Calculated properties

Task: estimate the DFT (r2SCAN) result for B4CaMg in P6/mmm, hexagonal.
Answer: total magnetic moment per atom 0.00 μB per atom

Task: estimate the r²SCAN+rVV10 result for ClSSe4Th2 in Pmm2, orthorhombic.
Answer: total magnetic moment per atom 0.00 μB per atom

Q: What does DFT (r2SCAN) give for calcite CCaO3?
A: The total magnetic moment per atom is 0.00 μB per atom.

Task: estimate the r²SCAN+rVV10 result for K2Na2P2Zn in R-3m, rhombohedral.
Answer: total magnetic moment per atom 0.00 μB per atom

Task: estimate the r²SCAN+rVV10 result for CsOTl in P3m1, trigonal.
Answer: total magnetic moment per atom 0.00 μB per atom

Q: What does hybrid DFT (HSE06) give for O3PbTi in R3m, rhombohedral?
A: The total magnetic moment per atom is 0.00 μB per atom.

Task: estimate the r²SCAN+rVV10 result for InNaO6Si2 pyroxene.
Answer: total magnetic moment per atom 0.00 μB per atom

Task: estimate the DFT (r2SCAN) result for NaBrCl4 in I4/mcm.
Answer: total magnetic moment per atom 0.00 μB per atom

Task: estimate the DFT (r2SCAN) result for ScReC2 in R3m.
Answer: total magnetic moment per atom 0.00 μB per atom

Task: estimate the r²SCAN+rVV10 result for CsF3 in R-3m, rhombohedral.
Answer: total magnetic moment per atom 0.00 μB per atom

Task: estimate the hybrid DFT (HSE06) result for Sr3BC2H in P4/mmm.
Answer: total magnetic moment per atom 0.00 μB per atom

Q: What does DFT (r2SCAN) give for Li5CuSn2 in I-42d?
A: The total magnetic moment per atom is 0.00 μB per atom.